DFT (r2SCAN) predicts that the Sr₂TmTaO₆(100) surface in Imm2 (remark: perhaps lowered by a distortion) has a surface energy of 1.19 J/m2. DFT (r2SCAN) gives the Zr₁₀Ga₃Bi₃(101̄2) surface in P6̄2m a surface energy of 1.46 J/m2. DFT (r2SCAN) predicts that Suzuki-type Na₆MgCl₈ has a shear modulus of 15 GPa and a Young's modulus of 37 GPa. AMSET without the carriers' screening of phonons (r2SCAN's bands fitted to HSE06's, with spin-orbit coupling) gives MgBe₂Se₃ in Cmc2₁ (temperature: 900, bands: hse06, carriers: electrons, doping: 19) a mobility of electrons at 900 K by AMSET of 13 cm²/(V s), a mobility of electrons at 900 K by AMSET along the second-best axis of 14 cm²/(V s), a share of polar phonons in the pure crystal's scattering of electrons at 900 K of 95 %, a rate at which polar phonons scatter electrons in the pure crystal at 900 K of 201.6 per ps, a mobility with 10¹⁹ electrons per cm³ at 900 K by AMSET of 10 cm²/(V s) and a conductivity with 10¹⁹ electrons per cm³ at 900 K by AMSET of 17 S/cm. r2SCAN+rVV10 predicts that the ThNbC₂(101) surface in Pnma has a work function of 2.65 eV. r2SCAN, quasi-harmonic to first order gives MgPt5P in P4/mmm a mean linear thermal expansion at 300 K by r2SCAN of 9.7 10⁻⁶/K, a mean linear thermal expansion from 300 to 1000 K by r2SCAN of 10.1 10⁻⁶/K, a mean Grüneisen parameter at 300 K by r2SCAN of 2.40 and a thermal pressure coefficient at 300 K by r2SCAN of 6.19 MPa/K. DFT (r2SCAN) predicts that Ti₂Mo₃ in I4/mmm (spin-orbit: if heavy) has a logarithmic mean energy of the phonons that couple in r2SCAN, with any correction for spin-orbit coupling of 16.9 meV, a London penetration depth without defects in r2SCAN, with any correction for spin-orbit coupling of 46 nm, a coherence length without defects in r2SCAN, with any correction for spin-orbit coupling of 18 nm, a spread of the superconducting gap over the Fermi surface in r2SCAN, with any correction for spin-orbit coupling of 38 % and a product of λ and the phonons' mean square energy in r2SCAN, with any correction for spin-orbit coupling of 452 meV². r2SCANh gives Mo₂As₂O₉ in Pbcn a volume of 13.7 Å³/atom. DFT (r2SCAN) gives wurtz-kesterite Cu₂ZnSiS₄ a density of 4.04 g/cm³, an energy above competing phases of -17 meV/atom and a cohesive energy of 3.90 eV/atom. As measured, Cu2ZnSiS4 (α, orthorhombic) has a density of 3.964 g/cm³ (X-ray density). DFT (r2SCAN) gives Sc₂SiTe in I4₁/amd (temperature: 300) (remark: without scattering by electrons; metallic, and in good metals electrons carry most of the heat; the lattice part leaves out scattering by electrons, so may be too high) a lattice thermal conductivity in its best direction at 300 K by the Boltzmann equation in r2SCAN of 12.40 W/(m K), a mean lattice thermal conductivity with one isotope of each element at 300 K by the Boltzmann equation in r2SCAN of 10.98 W/(m K), a lattice thermal conductivity along a at 300 K by the Boltzmann equation in r2SCAN of 12.40 W/(m K), a lattice thermal conductivity along b at 300 K by the Boltzmann equation in r2SCAN of 12.40 W/(m K) and a lattice thermal conductivity along c at 300 K by the Boltzmann equation in r2SCAN of 7.28 W/(m K). DFT (r2SCAN) gives the WNi₆Al(112) surface in P4/mmm (without spin polarization) a work function of 5.04 eV. DFT (r2SCAN) predicts that the (101) surface of UAl in Pmma has a surface energy of 1.48 J/m2. DFT (r2SCAN) predicts that the (100) surface of PaVO5 in Pbcm has a surface energy of 0.83 J/m2. DFT (r2SCAN) predicts that Ni in Fm-3m (no spin) has a formation energy of 0.12 eV/atom. DFT (r2SCAN) predicts that Sc₂CoGe₂ in P4/mbm has a volume of 17.0 Å³/atom. DFT (r2SCAN) predicts that DyWB₄ in Pbam has a lattice thermal conductivity in its best direction at 300 K by the Boltzmann equation in r2SCAN of 44.66 W/(m K) and a rise in the lattice thermal conductivity in r2SCAN at 300 K with one isotope of each element of 8.7 %.